Within DD-PBE0 on HSE06 geometries, hydrogen in an interstitial position (H(i)) in boron nitride (F-43m, #216) (charge 0, spin 1/2, about C3v symmetry, nucleus: B with 1 H at 1.31 Å and 3 N at 1.51 Å, with the most spin) is found to have an isotropic ¹¹B hyperfine coupling a of 60.6 MHz, an axial ¹¹B hyperfine coupling b (A∥ = a + 2b) of 47.8 MHz, a quadrupole coupling eQVzz/h of ¹¹B of -0.72 MHz and a net spin on the atom (in its Voronoi cell) of 0.387 electrons.
Within PBEsol on HSE06 geometries, a defect pair of a boron-for-silicon substitution and hydrogen in an interstitial position (B(Si)–H(i)) in alpha-quartz silica (charge +1, spin 1/2, about C1 symmetry, nucleus: B with 4 O at 1.37 to 1.60 Å, part of the defect, 1.48 Å from the atom with the most spin) (remark: HSE06, which gave the structure, may spread the hole too far) is found to have an isotropic ¹¹B hyperfine coupling a of -13.2 MHz, an axial ¹¹B hyperfine coupling b (A∥ = a + 2b) of -2.08 MHz, a quadrupole coupling eQVzz/h of ¹¹B of -1.41 MHz and a net spin on the atom (in its Voronoi cell) of -0.010 electrons.